Calculated properties

1. Ca3FeN3 (space group P6_3/m, No. 176), (10-11) surface plane: r2SCAN meta-GGA surface energy 1.12 J/m^2
2. SrTa2O6 (space group Pnma, No. 62), (001) surface plane: r2SCAN meta-GGA (remark: perhaps lowered by a distortion) surface energy 0.98 J/m^2